First-principles data

individual Mo ad-atom on Mo(110) whose topmost layer has one in four atoms replaced by Cu | transition-state theory on r²SCAN+rVV10 (remark: not checked against measurements; the added element's arrangement is assumed) | rate per path of hopping in the easiest direction (25 °C) 0.0014 s⁻¹ | rate per path of hopping in the easiest direction (100 °C) 1.5 s⁻¹ | rate per path of hopping in the easiest direction (250 °C) 4600 s⁻¹ | rate per path of hopping in the easiest direction (400 °C) 380000 s⁻¹
the gas-phase dissociative ionization e⁻ + Nb(SH)5 → Nb(SH)4⁺ + SH + 2 e⁻ | r²SCAN-D4//ωB97X-D3(BJ) (remark: not checked against measurements) | thermochemical threshold energy at 0 K 9.26 eV
ZnO, Y substitutional on Zn, charge +1, no free-carrier scattering, 1e20 defects/cm³ | HSE06 (partly with r²SCAN force constants) + T-matrix and Boltzmann transport (remark: the same calculation in r2SCAN missed its lab check on dopants that give free carriers; the defect's scattering is probably a little low; the longest shear waves are probably too slow) | mean phonon-defect scattering rate from the force-constant change alone (0.5 THz) 0.27 ns⁻¹ | mean phonon-defect scattering rate from the force-constant change alone (1 THz) 3.5 ns⁻¹
amorphous Si3N4 with 4.3 F and 4.3 NH per nm², band of the bend of NH bonded to two Si (mixed with the antisymmetric Si-N stretch of NH bonded to two Si; the higher in wavenumber of 2 such; 4 modes per cell), 1.2 nm² cell | DFT (PBEsol) (remark: not checked against measurements; one small patch, and a learned potential made the glass) | infrared intensity (per cell, field normal to the surface) 31 km/mol
bare Si(001)-2×1, band of the symmetric Ge-H stretch of GeH2 bonded to Ge (one mode per cell) at the reacting site after the step Ge2H6(g) → Ge2H5* + H* (at neighbouring atoms of two dimers in one row (bare Si and bare Si)), 2.4 nm² cell | rev-vdW-DF2 (remark: not checked against measurements; the product may have lower forms) | infrared intensity (per cell, field normal to the surface) 21 km/mol
single gas-phase pair of neutral Ru and Lu atoms, lowest electronic state found, relative to the separate atoms | scalar-relativistic ωB97M-V (remark: not checked against measurements) | interaction energy (0.8 Å apart) 597.1 eV | interaction energy (0.9 Å apart) 348.6 eV | interaction energy (1 Å apart) 205.5 eV | interaction energy (1.1 Å apart) 122.2 eV | interaction energy (1.2 Å apart) 72.66 eV | interaction energy (1.3 Å apart) 42.46 eV
Ta(HBr)(NH2)Br3 on N-terminated ε-TaN(10-11) | RPBE//rev-vdW-DF2 (remark: the same calculation in rev-vdW-DF2 missed its lab check) | formation energy (against Ta(s), HBr(g), NH3(g) and H2(g)) -5.03 eV
amorphous gallium-zinc oxide (5:1 Ga:Zn), O atom (bonded to 2 Ga and 1 Zn at 1.82 to 1.91 Å), defect-free, quenched sample 1 | HSE06 on r²SCAN geometries (remark: such values missed their lab check; a learned potential made the glass) | quadrupole coupling C_Q of ¹⁷O 6.01 MHz
tetragonal Ba3Ir4Ge16 [I4/mmm, No. 139], r2SCAN structure | PBEsol + Boltzmann transport with a constant mean free path (remark: the same calculation in r2SCAN missed its lab check) | apparent carrier density from the size of the mean Hall coefficient at 295 K 7.56 ×10²² cm⁻³ | Hall mobility at 295 K per nm of mean free path 0.346 cm²/(V s)
amorphous mixed oxide of indium, gallium and zinc in the atomic proportions 1:3:6, Zn atom (bonded to 4 O; 3.68 Å from the defect) at interstitial H (charge -1; as H on metal; nearest metals Zn at 1.6 Å, Zn at 1.7 Å, Zn at 2.7 Å, Zn at 3.0 Å and Zn at 3.0 Å) | LAK on r²SCAN geometries (remark: such values missed their lab check; a learned potential made the glass; usually not the lowest form at this charge) | quadrupole coupling C_Q of ⁶⁷Zn 21.5 MHz
cyclo[C(CH2CH3)(SiH3)CHCHCHCH] adsorbed on Ni/Si-terminated NiSi(010) (axes b < a < c) | rev-vdW-DF2 (remark: this method missed its lab check on binding energies) | harmonic free energy of adsorption at 10 Pa (200 °C) -1.15 eV | harmonic free energy of adsorption at 10 Pa (300 °C) -0.82 eV | harmonic free energy of adsorption at 10 Pa (400 °C) -0.49 eV
lone Y atom on free-standing defective graphene with a two-atom vacancy | rev-vdW-DF2 on r²SCAN+rVV10 geometries (remark: the same calculation in r2SCAN+rVV10 missed its lab check) | binding energy (at its deepest site, against the free atom, positive if bound) 5.21 eV | energy relative to the free atom (at the transition state for passing through) -2.96 eV | energy relative to an adatom on the pristine sheet (at its deepest site) -3.51 eV | energy relative to an adatom on the pristine sheet (at the transition state for passing through) -1.27 eV
van der Waals heterostructure of monolayer HfS2 on polar monolayer Ga2S3 (α-In2Se3 structure), 1×1 on 1×1 cells, the polar layer strained to fit, the polar layer's dipole towards HfS2, which lies on its fourfold side | rev-vdW-DF2 with spin-orbit coupling (remark: not checked against measurements) | valence band offset (HfS2's edge minus the polar layer's) -0.864 eV | valence band edge of HfS2 relative to the vacuum below the polar layer -7.823 eV | conduction band edge of HfS2 relative to the vacuum below the polar layer -6.731 eV
reaction 3 Ir(acac)(CO)2(g) + SiHCl3(g) + H2(g) → Ir3Si(s) + 3 CH3C(O)CHCCH2(g) + 3/2 CO2(g) + 9/2 CO(g) + 3 HCl(g) + 3/2 H2O(g), acac: acetylacetonate | r²SCAN+rVV10//rev-vdW-DF2 (remark: this method missed its lab check, putting depositions too far uphill) | electronic reaction energy 9.42 eV | reaction free energy with each gas at 1 bar (200 °C) 2.42 eV | reaction free energy with each gas at 1 bar (300 °C) 1.10 eV | reaction free energy with each gas at 1 bar (400 °C) -0.21 eV
amorphous mixed oxide of indium, gallium and zinc in the atomic proportions 5:1:3, O atom (of a hydroxyl; neighbours In at 2.19 Å (which has 6 O), In at 2.21 Å (6 O), In at 2.44 Å (6 O); H at 0.966 Å; 0.97 Å from the defect) at interstitial H (charge +1; as a hydroxyl; nearest metals Zn at 2.3 Å, In at 2.6 Å, In at 2.7 Å, In at 2.7 Å and Zn at 3.0 Å) | HSE06 ΔSCF on r²SCAN geometries (remark: a learned potential made the glass; without the cell's charged background, about 0.2 eV higher per unit of positive charge) | core-level O 1s binding-energy shift (relative to its element's mean in the defect-free film) 1.79 eV
gaseous LaOF, name: fluorooxolanthanum | ωB97X-D3(BJ) | zero-point energy 0.090 eV
tetragonal (P42/nmc) ZrO2 with Al on 6.25% of the cation sites and compensating vacancies on 1.56% of the O sites, with the dopants filling adjacent cation planes in turn, normal to the polar phase's b axis, stress-free, Zr30Al2O63 cell | HSE06 hybrid DFT (remark: not checked against measurements) | theoretical band gap (counting any defect levels) 5.65 eV
aqueous-phase [LaF3(H2O)5], distorted dodecahedral, singlet | ωB97M-V/SMD//B3LYP-D4 with no outer waters | lowest Wiberg bond order from La to F 0.34 | highest Wiberg bond order from La to F 0.52 | lowest Wiberg bond order from La to water 0.14 | highest Wiberg bond order from La to water 0.23
sublimation Al2(C4H7O3)2(Me)4(s) → Al2(C4H7O3)2(Me)4(g) (C4H7O3 has SMILES COC(=O)C(C)[O-]), molecular crystal, space group P21/c, 2 formula units per primitive cell, hypothetical packing copied from the Ga analogue | r²SCAN+rVV10//rev-vdW-DF2 (remark: the same calculation in rev-vdW-DF2 missed its lab check on differences between like compounds) | static sublimation energy (no vibrations) 157.2 kJ/mol | sublimation enthalpy at 298 K 150.3 kJ/mol
SiO2 on the polar faces of Al0.25Ga0.75N, O atom (bonded to 2 Si at 1.61 to 1.67 Å with an angle of 148°; 1.2 Å into the amorphous SiO2 from the interface at the N face (000-1) of Al0.25Ga0.75N) in a stack | HSE06 hybrid DFT (remark: one small model of the interface) | intrinsic-atomic-orbital (IAO) charge of O (ground state) -0.91 e
a-InGaZnO4 model prepared by cooling at 3 K/ps, Zn atom (neighbours O at 1.95, 1.95, 1.96 and 2.00 Å; nearest metal In at 3.00 Å; 4.76 Å from the defect) at an O vacancy (charge +1; the missing O was bonded to 2 Ga and 1 Zn; nearest metals Ga at 1.8 Å, Zn at 2.0 Å, Ga at 2.6 Å, Ga at 3.0 Å and Zn at 3.5 Å) | HSE06 on r²SCAN geometries (remark: not checked against measurements; a learned potential made the glass; the isotropic part lacks core polarization; this form is never the stable one in HSE06) | isotropic ⁶⁷Zn hyperfine coupling 11.2 MHz | principal ⁶⁷Zn hyperfine value (smallest in size) 10.3 MHz | principal ⁶⁷Zn hyperfine value (middle in size) 10.5 MHz | principal ⁶⁷Zn hyperfine value (largest in size) 12.7 MHz
hexagonal ZrNiGa [P-62m, No. 189] | RPBE (remark: not checked against measurements; the lattice has imaginary phonons at 295 K in one or more functionals) | ballistic conductance per area (across the (0001) plane) 0.554 ×10¹⁵ S/m² | ballistic conductance per area (across the (10-10) plane) 0.0913 ×10¹⁵ S/m² | ballistic conductance per area (across the (11-20) plane) 0.0920 ×10¹⁵ S/m² | ballistic conductance per area (across the (10-11) plane) 0.479 ×10¹⁵ S/m² | ballistic conductance per area (mean over all planes) 0.291 ×10¹⁵ S/m²
gaseous Al(CF3), name: (trifluoromethyl)aluminium | r²SCAN-D4//ωB97X-D3(BJ) (remark: this method's mean absolute error is over its lab check's limit) | vertical ionization energy 8.68 eV
amorphous SiO2 with 4.1 OH per nm², reaction C6H4N3* + H2 → benzotriazole + H* at a full inhibitor layer of benzotriazole (bound by benzotriazole + OH* → C6H4N3* + H2O; 2.1 per nm²), 1.45 nm² cell, gas at 10 Pa | transition-state theory on r²SCAN+rVV10 (remark: this method missed its lab check on layers' densities and losses; one patch of a glass that a learned potential made; the slab has a lower form) | log10 of the rate constant of desorption of the gaseous product in s⁻¹ (250 °C) 9.8 | log10 of the reaction probability per collision (250 °C) -17.7
intermediate in the aqueous cleavage of the In-N bond of [In(OH)3-NH2]⁻ (a cluster model of InN in an alkali) by HCl, 3 further explicit waters, etchant at 1 mol/L, its parts already together, a path on which the metal first binds the new group; at this point: with the bond whole and a new group other than water on the metal | B3LYP-D4/C-PCM | In-N distance (bond to the leaving group) 2.308 Å | In-Cl distance (new bond) 2.547 Å | angle between the new bond and the bond to the leaving group 178 degrees
reaction Ir(CH3NC(CH2)NCH3)* → Ir* + CH3NC(CH2)NCH3* on Si-terminated IrSi(011) (axes b < a < c) | harmonic transition-state theory on RPBE//rev-vdW-DF2 | log10 of the forward rate constant in s⁻¹ (200 °C) 1.8 | log10 of the forward rate constant in s⁻¹ (300 °C) 3.8 | log10 of the forward rate constant in s⁻¹ (400 °C) 5.2 | log10 of the backward rate constant in s⁻¹ (300 °C, per site at unit coverages) 10.5
pristine GaN (10-10) facet, surface Ga atom (bonded to 3 N, and to O of the adsorbate; level with the adsorbate-free surface's top heavy atom; Ga-N 1.85 to 1.96 Å, Ga-adsorbate O 1.90 Å) beside reacted acetylacetone (enol) (split into C5H7O2 (on Ga) and H (on N)), coverage 1.01 per nm² | r²SCAN ΔSCF on r²SCAN+rVV10 geometries (remark: its lab check passed, but had no case like this; its calibration, in a metal, may not carry over; other products may be lower) | core-level Ga 2p3/2 binding energy (from the vacuum level of the adsorbate-free surface, calibrated to one measured line) 1121.72 eV
ZrCo6Ge6 [P6/mmm], r2SCAN structure | PBEsol + Boltzmann transport with a constant mean free path (remark: the same calculation in r2SCAN missed its lab check; so anisotropic that a polycrystal's value can lie far from the mean) | ordinary weak-field Hall coefficient at 295 K (negative if electron-like) (field along a) 0.756 ×10⁻¹⁰ m³/C | ordinary weak-field Hall coefficient at 295 K (negative if electron-like) (field along c) 5.26 ×10⁻¹⁰ m³/C | ordinary weak-field Hall coefficient at 295 K (negative if electron-like) (averaged over directions) 2.26 ×10⁻¹⁰ m³/C
gas-phase reaction LaCp2(SiMe3) → LaCp2 + SiMe3 | a collision-limit estimate on CCSD(T)//PBE0-D3(BJ) (remark: not checked against measurements; a large T1 diagnostic) | log10 of an upper bound on the high-pressure rate constant in s⁻¹ (200 °C) -7.9 | log10 of an upper bound on the high-pressure rate constant in s⁻¹ (300 °C) -3.3 | log10 of an upper bound on the high-pressure rate constant in s⁻¹ (400 °C) 0.0
MoF6 on fluorinated m-HfO2(001) (7.6 bridging F/nm²), coverage 0.95 per nm², intact | rev-vdW-DF2//r²SCAN+rVV10 (remark: not checked against measurements; partly dissociated, with a bond stretched by over 18%; one of several forms of this termination; the surface is metastable, as it has a lower form; at best metastable, as a reacted form is lower in r2SCAN+rVV10) | adsorption energy (negative if bound) -1.01 eV
gas-phase dissociative ionization e⁻ + Me2CO → CH3C(O)CH2⁺ (rearranged) + H + 2 e⁻, parent molecule: acetone | B2GP-PLYP-D3(BJ)//ωB97X-D3(BJ) (remark: this method's mean absolute error is over its lab check's limit) | thermochemical threshold energy at 0 K 10.72 eV
tetragonal Zn2SnO4 [P4122, No. 91], Si substitutional on Zn, on the 4c site with 4 O neighbours at a mean 1.99 Å, with the pure elements as reservoirs | HSE06 hybrid DFT (remark: not checked against measurements) | formation energy with Fermi level in mid gap -4.17 eV | most stable charge with Fermi level in mid gap 2 e | formation energy with Fermi level at valence band top (charge +2) -7.50 eV